Calculated properties

## rhombohedral LiSnS2 (space group R-3m)
GGA-PBEsol results
DOS within ~0.2 eV of EF: 0.333 states/eV per atom
Fermi velocity averaged over the Fermi surface: 5.303 10⁵ m/s